A (100)-oriented film of ZnPt5Mn2 (~8 Å slab cut parallel to {110} of the cubic parent structure, with Cr occupying the outermost Mn sites) was studied in GGA-PBEsol, where its net spin moment equals 0.96 μB/atom.
Ir substituting for Ni (site 1 of 2) in Ni4ZnO8 (space group R-3m) (1 in 8) was studied in r2SCAN meta-GGA (remark: not the ground state; doubtful: the cells may differ in a second way, such as a distortion that only some of them made, so their differences needn't come from the stated change), where its average of the 6 shortest interatomic distances from the doping site equals 1.980 Å and its change in cell volume per atom equals 2.819 %.
a (0001)-oriented Ga2InNi2 surface (space group P-3m1) (film thickness 9.7 Å) was studied in GGA-PBEsol, where its specific surface energy equals 1.50 J/m².
Within HSE06 hybrid DFT, a neutral copper interstitial in ZnCd2Mg2Te5 (space group Cm) (cell size N_atoms = 40) is found to have a calculated largest E_g near the Fermi energy of 1.536 eV and a calculated E_gap (HOMO-LUMO) of 0.000 eV.
Within GGA-PBEsol, Sc4P2SeS (space group C2/c) is found to have a DOS within ~0.4 eV of E_F of 0.359 states/eV per atom and an alloy formation enthalpy from the Pmmn parent compounds Sc2PSe and Sc2PS of 2.799 meV per atom.
Zn2Pt3O8 (space group C2/m) was studied in MACE-MPA-0 (machine-learned potential), where its B_0 equals 128 GPa.
Within GGA-PBEsol, a (010)-oriented LiPoO2Br surface (space group P21/m) (film thickness 6.1 Å) is found to have a CBM depth below vacuum of 3.28 eV.
Within GGA-PBEsol, Na2HOBr (space group P21/m) is found to have a calculated largest E_g near the Fermi energy of 3.422 eV and a calculated E_gap (HOMO-LUMO) of 3.422 eV.